DFT results

r2SCAN+rVV10 predicts that C₇H₁₃N₃ (#2) has a bulk-to-shear modulus ratio of 1.84, a longitudinal sound velocity vL of 3.81 km/s, a shear wave velocity of 2.14 km/s, an average elastic wave velocity vm of 2.38 km/s, a Debye characteristic temperature of 362 K and a lower limit of lattice thermal conductivity of 1.2 W/m-K.